DFT results

CuAgIn (Cc, monoclinic) by MS0 (remark: doubtful: the cell and its end members may not have kept one structure) -> formation energy referenced to the C2/c phases of Ag₂In and Cu₂In 16.54 meV/atom